Computed values

According to rev-vdW-DF2, SiH₂Cl on CH₃-covered, Si-terminated TaSi₂(10-12) (CH₃ coverage 7.9 nm⁻²) (periodic surface cell of 1.53 square nanometres) (remark: the surface itself rearranges; the layer has a lower arrangement that the search missed) has a d_min(Si_ads-Si_surf) of 2.41 Å, a shortest Si–Ta bond length between adsorbate and surface of 2.51 Å, a shortest H–Ta bond length between adsorbate and surface of 1.82 Å, a length of the longest Si-H bond within the adsorbed species of 1.89 Å and a length of the Si–Cl bond in the adsorbed state of 2.16 Å.